Calculated properties

ScI3 (scandium triiodide) (space group R-3) by r²SCAN+rVV10 → density 4.66 g/cm³, cohesive energy 3.58 eV/atom; vs observed: density = 4.65 g/cm³, cohesive energy = 3.23 eV per atom (heats of formation)